When TaNi6Cd (P4/mmm) is calculated with MACE-MPA-0 (machine-learned potential), the bulk modulus B_0 is 178 GPa. When Ba2 Nb1 O6 Sb1 (C2/m) is calculated with MACE-MPA-0+D3(BJ) (machine-learned potential), the bulk modulus B_0 is 127 GPa. When Ba3 Se2 Sr3 Te4 (C2) is calculated with PET-OMat-S (machine-learned potential), the bulk modulus B_0 is 32 GPa. We ran PBEsol on As2 Hf1 Ti2 Zr1 (I4mm) and found that its bulk modulus B_0 is 152 GPa. We ran PET-OMat-S+D3(BJ) (machine-learned potential) on Bi1 I2 P1 Te2 (Pm) and found that its bulk modulus B_0 is 19 GPa. We ran PET-OMat-S (machine-learned potential) on Al2 Hf2 Ni3 Zn1 (P-4m2) and found that its bulk modulus B_0 is 146 GPa. When HfPdIn (Cmcm) is calculated with PBEsol, the bulk modulus B_0 is 133 GPa. When NiAu2Sn2 (P-6m2) is calculated with PET-OMat-S (machine-learned potential), the bulk modulus B_0 is 91 GPa. We ran PBEsol on In1 Rb2 S4 Sc1 (P-3m1) and found that its bulk modulus B_0 is 50 GPa. We ran rVV10 on Nb1 Se2 Te2 W1 (P3m1) and found that its bulk modulus B_0 is 44 GPa. When Sc2AlO (P63/mmc) is calculated with MACE-MPA-0 (machine-learned potential), the bulk modulus B_0 is 110 GPa. When B2 O6 Si1 Zn1 (R-3) is calculated with PBEsol, the bulk modulus B_0 is 190 GPa.